[r2SCAN+rVV10] methylated silica glass (SiCOH) with three Si atoms for every two methyl groups (simulation cell Si27C18O45H54), reaction Si-CH3 + H2 → Si-H + CH4 of one molecule with one Si-CH3 bond, bare network before the molecule enters, at one typical 1.83 Å bond between the target Si center with 3 O and 1 C ligands and a leaving C connected to 3 H and 1 Si at 109, 111 and 112 degrees to that bond (remark: the glass is a bond-switching model): q_Bader(attacked Si) = 3.16 e, Bader charge on the leaving C atom = -0.78 e
[r2SCAN] reduced-density amorphous InGaZnO4 (ρ = 5.24 g cm⁻³), Ga atom (bonded to 5 O; 3.91 Å from the defect) at interstitial H (charge +1; as a hydroxyl; nearest metals Ga at 2.5 Å, Zn at 2.5 Å, Zn at 2.9 Å, In at 3.1 Å and In at 3.4 Å) (remark: such values missed their lab check; a learned potential made the glass; the sign means little, as η is near 1): ⁷¹Ga C_Q = -12.0 MHz, EFG asymmetry parameter η = 0.91
[r2SCAN+rVV10] bare TiN(100), reaction [C6H4N3]* + MoO2Cl2 → Cl* + [C6H4N3]MoO2Cl* at a full inhibitor layer of benzotriazole (bound by benzotriazole → C6H4N3* + ½ H2; 5.0 per nm²), less one molecule per cell,, 1.78 nm² cell (remark: not checked against measurements; an unconfirmed saddle): saddle-point energy relative to the isolated reactants = 0.91 eV
[RPBE on r2SCAN+rVV10 geometries] one Cu atom on free-standing pristine monolayer h-BN, at 2% biaxial tension (remark: the same calculation in r2SCAN+rVV10 missed its lab check): binding strength at the deepest site, measured from the isolated atom (positive if bound) = -0.08 eV, transition-state energy for penetration relative to the free atom = 6.40 eV